When Pt₃In (I4/mmm) (+0.8% [110] uniaxial strain) is calculated with WC, the electronic DOS in a window of about ±0.2 eV centered on the Fermi energy is 0.902 states/eV per atom and the Fermi-surface average of vF is 3.302 10⁵ m/s.
We ran DFT (LDA) on AuCd4 (I4/m) (on the lattice of AuAg4) and found that its electronic DOS in a window of about ±0.2 eV centered on the Fermi energy is 0.285 states/eV per atom.
When Y₂BiO₂ (I4/mmm) is calculated with SCAN, the electronic DOS in a window of about ±0.2 eV centered on the Fermi energy is 0.115 states/eV per atom.
When RhNiZnGa (F-43m) is calculated with OFR2, the electronic DOS in a window of about ±0.2 eV centered on the Fermi energy is 0.508 states/eV per atom and the Fermi-surface average of vF is 4.515 10⁵ m/s.
When TiIrGa (P6₃/mmc) is calculated with DFT (LDA), the electronic DOS in a window of about ±0.2 eV centered on the Fermi energy is 0.602 states/eV per atom.
We ran DFT-r2SCAN on BaZrPd₂Sb₂ (P3̄m1) (-3% (0001) biaxial strain) and found that its electronic DOS in a window of about ±0.2 eV centered on the Fermi energy is 0.467 states/eV per atom, its strain energy is 26.49 meV atom⁻¹ and its avg. in-plane stress (+ = tension) is -5.702 GPa.
When K₂TaCl₆ (Fm3̄m) (-1% (110) biaxial strain) is calculated with DFT-r2SCAN, the electronic DOS in a window of about ±0.2 eV centered on the Fermi energy is 0.970 states/eV per atom, the strain energy is 0.768 meV atom⁻¹ and the avg. in-plane stress (+ = tension) is -0.354 GPa.
We ran OFR2 on ZrRhAs (P4/nmm) and found that its electronic DOS in a window of about ±0.2 eV centered on the Fermi energy is 0.775 states/eV per atom.